Simulation summary

Task: estimate the r2SCAN + SOC result for Fe2Ni8In [C2/m].
Answer: magnetic anisotropy constant 0.22 MJ/m³, magnetic anisotropy energy 0.017 meV per magnetic atom, magnetic anisotropy field 0.56 T, magnetic hardness parameter 0.53 and bound on the energy product 190 kJ/m³

Q: What does r2SCAN + SOC give for NiRh4IrGa2 [No. 123]?
A: The magnetic anisotropy constant is 1.95 MJ/m³ and the magnetic anisotropy energy is 1.3 meV per magnetic atom.

Task: estimate the DFT (r2SCAN) result for Ag2BiF6 [No. 31].
Answer: net moment 0.11 μB per atom

Task: estimate the DFT (r2SCAN) result for MgIrSb [No. 62].
Answer: field gradient Vzz (Ir) 17.7 ×10²¹ V/m² and field gradient's asymmetry (Ir) 0.48